Calculated properties

Task: estimate the DFT-HSE06 result for tetragonal V2PdAu (space group P4/mmm, tetragonal) (on the lattice of V2PdCu).
Answer: bulk modulus 325 GPa

Task: estimate the PET-OMat-S (machine-learned potential) result for orthorhombic Ba2Ca2ZnCu (space group Amm2, orthorhombic).
Answer: bulk modulus 18 GPa

Q: What does PET-OMat-S (machine-learned potential) give for tetragonal V4Co5P5 (space group I-4, tetragonal)?
A: The bulk modulus is 179 GPa.

Q: What does MACE-MPA-0 (machine-learned potential) give for CoPt3Al2 (space group P4mm)?
A: The bulk modulus is 173 GPa.